optB88-vdW//rev-vdW-DF2 gives the reaction HCO* → CO* + H* on Ir(100) (remark: the same calculation in rev-vdW-DF2 missed its lab check; the saddle is mainly another motion than the bond's breaking) an activation barrier from the adsorbed reactant of 0.65 eV.
r2SCAN+rVV10//rev-vdW-DF2 predicts that the reaction HCOOH* → CHOH* + O* on Rh(211) precovered with 1.7 acac per nm² (1.78 nm² cell, acac: acetylacetonate) (remark: the same calculation in rev-vdW-DF2 missed its lab check on clean surfaces' barriers; the slab's lower magnetic state isn't used) has an activation barrier from the adsorbed reactant of 1.01 eV and a reverse activation barrier from the separately adsorbed products of 1.26 eV.
optB88-vdW//rev-vdW-DF2 gives the reaction Ni(EtCp)2* → Ni(EtCp)* + (EtCp)* on Al/Ni-terminated NiAl(110) precovered with 21.9 Ni per nm² (1.64 nm² cell) (remark: the same calculation in rev-vdW-DF2 missed its lab check on clean surfaces' barriers; the program warned about an electronic state; the path may rise further; only an estimate, as no saddle converged) an activation barrier from the adsorbed reactant of 1.00 eV and an energy of the transition state relative to the gas-phase reactant of -1.42 eV.
RPBE//rev-vdW-DF2 gives the reaction Ru(hfac)2(CO)2* → Ru(hfac)(CO)2* + hfac* on Ru(0001) precovered with 23.9 B per nm² (1.59 nm² cell, hfac: hexafluoroacetylacetonate) (remark: the surface itself rearranges; the search may have missed a lower arrangement of the layer; only an estimate, as no saddle converged; the reactant is unbound in this method, so this means little) an activation barrier from the adsorbed reactant of 1.19 eV.
r2SCAN+rVV10//rev-vdW-DF2 predicts that the reaction Co(Me-amd)2* → Co(CH3NC(CH2)NCH3)(Me-amd)* + H* on Si-terminated CoSi2(111) precovered with 5.4 CH3 per nm² (1.49 nm² cell, Me-amd: N,N'-dimethylacetamidinate) (remark: the same calculation in rev-vdW-DF2 missed its lab check on clean surfaces' barriers; the surface itself rearranges; an adsorbed state may be short-lived; may be bound too weakly, as this method favours another spin) has an activation barrier from the adsorbed reactant of 1.67 eV.
r2SCAN+rVV10//rev-vdW-DF2 gives the reaction Ru(cyclo[CCHCHCHCH])(Cp)* → Ru(Cp)* + cyclo[CCHCHCHCH]* on Al/Ru-terminated RuAl(110) (remark: the same calculation in rev-vdW-DF2 missed its lab check; an adsorbate's ring lies on the surface, and has nearly left its metal; the barrier may be too low, as DFT didn't follow the whole path; the slab's lower magnetic state isn't used) an activation barrier from the adsorbed reactant of 0.67 eV.
rev-vdW-DF2 predicts that the reaction CHCNH* → CHCN* + H* on Al/Cu-terminated θ-CuAl2(101) (remark: this method missed its lab check) has an activation barrier from the adsorbed reactant of 1.18 eV.
RPBE//rev-vdW-DF2 predicts that surface decomposition of CH3CCH* to CH3CC* + H* on the Al termination of Ni2Al3(10-11) has an activation barrier from the adsorbed reactant of 1.47 eV and an energy of the transition state relative to the gas-phase reactant of -0.41 eV.
RPBE//rev-vdW-DF2 predicts that the reaction AlH3(N(CH3)3)* → AlH3* + N(CH3)3* on Mo(110) precovered with 2.3 (Cp) per nm² (1.75 nm² cell) (remark: it may split as it lands) has an activation barrier from the adsorbed reactant of 0.70 eV.
r2SCAN+rVV10//rev-vdW-DF2 predicts that the reaction HfCp(NH)Cl3* → HfCp(NH)Cl2* + Cl* on Hf/N-terminated HfN(100) (remark: the same calculation in rev-vdW-DF2 missed its lab check; the saddle has no imaginary mode on a rigid slab) has an activation barrier from the adsorbed reactant of 0.62 eV.
r2SCAN+rVV10//rev-vdW-DF2 gives the reaction Ni(acac)2* → Ni(acac)* + acac* on Ni/Si-terminated NiSi(111) precovered with 2.6 N(CH3)2 per nm² (1.54 nm² cell, acac: acetylacetonate) (remark: the same calculation in rev-vdW-DF2 missed its lab check on clean surfaces' barriers; the layer rearranges into a higher form than its reference, and a lower one may exist; an adsorbed state may be short-lived; a lower path may have been missed; DFT didn't follow the whole path; the top lies below the separated reactants or products) an activation barrier from the adsorbed reactant of -0.11 eV.
rev-vdW-DF2 predicts that the reaction Ti(C6H6)2* → Ti(C6H6)* + C6H6* on Si-terminated C54-TiSi2(111) precovered with 8.8 Cl per nm² (1.82 nm² cell) (remark: this method missed its lab check on clean surfaces' barriers; the surface itself rearranges; an adsorbed state may be short-lived; the layer has a lower arrangement that the search missed; the barrier may be far too high, as the path may not begin at the reactant's lowest pose; the layer rearranges into a higher form than its reference, and a lower one may exist; may include a further rebuilding of the surface; DFT didn't follow the whole path) has an activation barrier from the adsorbed reactant of 0.44 eV.